Benchmark for defect chalcopyrite CdAl2S4 (I-4)

Density: measured: 3.06 g/cm³ (thiogallate) | calculated: r2SCANh 3.08 g/cm³; r²SCAN 3.07 g/cm³; r2SCAN+D4 3.12 g/cm³; HSE 3.03 g/cm³; GGA-PBEsol 3.162 g/cm³; GGA-PBE 3 g/cm³; HSEsol 3.16 g/cm³; HSE06+D3 3.21 g/cm³; r2SCAN+rVV10 3.13 g/cm³